First-principles data

Formula  Space group  Case  Functional  Remark  Result
bixbyite O3Y2  -  Ca-for-Y substitution (Ca_Y), charge 0, spin 1/2, on the Y site with 6 O at a mean 2.28 Å, about C1 symmetry, nucleus: O with 4 Y at 2.22 to 2.37 Å, 2.99 Å from the atom with the most spin  r2SCAN on HSE06 geometries  a lower, rearranged state exists; in a test radical the isotropic part was over 25% off the all-electron value  isotropic ¹⁷O hyperfine constant A_iso -9.14 MHz; anisotropic ¹⁷O hyperfine coupling constant b (A∥ = a + 2b) -9.63 MHz
monoclinic O2Zr  P21/c  Pd-for-Zr substitution (Pd_Zr), charge -1, spin 1/2, about C1 symmetry, nucleus: O with 1 Pd at 1.97 Å and 2 Zr at 2.03 to 2.13 Å, 1.97 Å from the atom with the most spin  DD-PBE0 on HSE06 geometries  -  isotropic ¹⁷O hyperfine constant A_iso -13.0 MHz; anisotropic ¹⁷O hyperfine coupling constant b (A∥ = a + 2b) -3.57 MHz; ¹⁷O C_Q -5.88 MHz; Voronoi atomic spin population ρ 0.018 electrons
α-Al2O3  -  F-for-O substitution adjacent to a Ca-for-Al substitution (F_O–Ca_Al), charge -1, spin 1/2, about C1 symmetry, nucleus: O with 4 Al at 1.86 to 2.02 Å, 2.02 Å from the atom with the most spin  PBEsol on HSE06 geometries  this charge is never the stable one  isotropic ¹⁷O hyperfine constant A_iso -64.3 MHz; anisotropic ¹⁷O hyperfine coupling constant b (A∥ = a + 2b) -4.27 MHz; ¹⁷O C_Q 2.24 MHz; Voronoi atomic spin population ρ 0.036 electrons
rutile O2Sn  P42/mnm  Cr-for-Sn substitution (Cr_Sn), charge -1, spin 3/2, about D2h symmetry, nucleus: O with 1 Cr at 2.02 Å and 2 Sn at 2.03 to 2.04 Å, 2.02 Å from the atom with the most spin, mean of 4 alike  r2SCAN on HSE06 geometries  in a test radical the isotropic part was over 25% off the all-electron value  isotropic ¹⁷O hyperfine constant A_iso 1.25 MHz; anisotropic ¹⁷O hyperfine coupling constant b (A∥ = a + 2b) -1.21 MHz
rutile GeO2  P42/mnm  Mn on Ge's site, charge 0, spin 3/2, about D2h symmetry, nucleus: O with 2 Ge at 1.87 to 1.91 Å and 1 Mn at 1.88 Å, 1.88 Å from the atom with the most spin, mean of 4 alike  PBEsol on HSE06 geometries  -  isotropic ¹⁷O hyperfine constant A_iso 0.27 MHz; anisotropic ¹⁷O hyperfine coupling constant b (A∥ = a + 2b) -3.58 MHz; ¹⁷O C_Q 7.11 MHz; Voronoi atomic spin population ρ 0.050 electrons
o-HfO2  Pca21  Zr-for-Hf substitution adjacent to a Sc-for-Hf substitution (Zr_Hf–Sc_Hf), charge 0, spin 1/2, about C1 symmetry, nucleus: O with 3 Hf at 2.04 to 2.16 Å, 2.74 Å from the atom with the most spin  hybrid DFT (HSE06)  the electron may be partly the host's own  isotropic ¹⁷O hyperfine constant A_iso -5.24 MHz; anisotropic ¹⁷O hyperfine coupling constant b (A∥ = a + 2b) -4.84 MHz; ¹⁷O C_Q 2.37 MHz; quadrupolar asymmetry parameter η_Q 0.68; Voronoi atomic spin population ρ 0.025 electrons; l = 0 projected spin population in the atom's PAW sphere 0.001 electrons
wurtzite ZnO  P63mc  Tc on Zn's site, charge +1, spin 2, about Cs symmetry, nucleus: O with 3 Zn at 2.02 to 2.04 Å and 1 Tc at 2.05 Å, 2.05 Å from the atom with the most spin  r2SCAN on HSE06 geometries  in a test radical the isotropic part was over 25% off the all-electron value  isotropic ¹⁷O hyperfine constant A_iso -3.76 MHz; anisotropic ¹⁷O hyperfine coupling constant b (A∥ = a + 2b) 2.10 MHz
ordered Hf0.5Zr0.5O2  Pc  Zr-site vacancy adjacent to a W-for-Hf substitution (V_Zr–W_Hf), polar orthorhombic phase, Hf and Zr in alternate (001) planes, charge -3, spin 1/2, about C1 symmetry, nucleus: O with 1 W at 1.77 Å and 1 Zr at 2.20 Å, 1.77 Å from the atom with the most spin  r2SCAN on HSE06 geometries  in a test radical the isotropic part was over 25% off the all-electron value  isotropic ¹⁷O hyperfine constant A_iso 2.27 MHz; anisotropic ¹⁷O hyperfine coupling constant b (A∥ = a + 2b) -3.06 MHz
hexagonal La2O3  P-3m1  Y on La's site, charge +1, spin 1/2, about C1 symmetry, nucleus: O with 5 La at 2.77 to 2.85 Å, 1 Y at 2.92 Å and 6 O at 2.96 to 3.14 Å, with the most spin  PBEsol on HSE06 geometries  -  isotropic ¹⁷O hyperfine constant A_iso -15.8 MHz; anisotropic ¹⁷O hyperfine coupling constant b (A∥ = a + 2b) -65.0 MHz; ¹⁷O C_Q -7.94 MHz; Voronoi atomic spin population ρ 0.470 electrons
MgO  Fm-3m  F on O's site next to Ti on Mg's site, charge 0, spin 3/2, about Cs symmetry, nucleus: O with 6 Mg at 2.09 to 2.14 Å, 4.58 Å from the atom with the most spin, mean of 2 alike  r2SCAN on HSE06 geometries  in a test radical the isotropic part was over 25% off the all-electron value  isotropic ¹⁷O hyperfine constant A_iso -1.98 MHz; anisotropic ¹⁷O hyperfine coupling constant b (A∥ = a + 2b) -0.16 MHz
HfO4Si  I41/amd  Co-for-Hf substitution (Co_Hf), charge 0, spin 5/2, about Cs symmetry, nucleus: O with 1 Si at 1.63 Å, 1 Co at 1.98 Å and 1 Hf at 2.23 Å, 1.98 Å from the atom with the most spin  DD-PBE0 on HSE06 geometries  -  isotropic ¹⁷O hyperfine constant A_iso -15.4 MHz; anisotropic ¹⁷O hyperfine coupling constant b (A∥ = a + 2b) -2.34 MHz; Voronoi atomic spin population ρ 0.105 electrons
monoclinic Ga2O3  -  Mg-for-Ga substitution adjacent to an Al-for-Ga substitution (Mg_Ga–Al_Ga), charge +1, spin 1, on the Ga site with 6 O at a mean 2.00 Å and the Ga site with 6 O at a mean 2.00 Å, about C1 symmetry, nucleus: O with 2 Ga at 1.86 to 1.87 Å and 1 Al at 1.88 Å, 5.12 Å from the atom with the most spin  r2SCAN on HSE06 geometries  in a test radical the isotropic part was over 25% off the all-electron value  isotropic ¹⁷O hyperfine constant A_iso -7.18 MHz; anisotropic ¹⁷O hyperfine coupling constant b (A∥ = a + 2b) -7.19 MHz
tetragonal SrTiO3  I4/mcm  Ru on Ti's site, charge 0, spin 1, about C1 symmetry, nucleus: O with 1 Ti at 1.92 Å, 1 Ru at 1.99 Å and 2 Sr at 2.66 Å, 1.99 Å from the atom with the most spin  r2SCAN on HSE06 geometries  some of the distortion may be the host's own; in a test radical the isotropic part was over 25% off the all-electron value  isotropic ¹⁷O hyperfine constant A_iso -2.22 MHz; anisotropic ¹⁷O hyperfine coupling constant b (A∥ = a + 2b) -3.41 MHz
α-quartz O2Si  P3221  S-for-O substitution adjacent to a Hf-for-Si substitution (S_O–Hf_Si), charge +1, spin 1/2, about C1 symmetry, nucleus: O with 1 Si at 1.61 Å and 1 Hf at 1.93 Å, 2.81 Å from the atom with the most spin  hybrid DFT (HSE06)  -  isotropic ¹⁷O hyperfine constant A_iso -15.4 MHz; anisotropic ¹⁷O hyperfine coupling constant b (A∥ = a + 2b) -5.43 MHz; ¹⁷O C_Q -2.86 MHz; quadrupolar asymmetry parameter η_Q 0.23; Voronoi atomic spin population ρ 0.034 electrons; l = 0 projected spin population in the atom's PAW sphere 0.002 electrons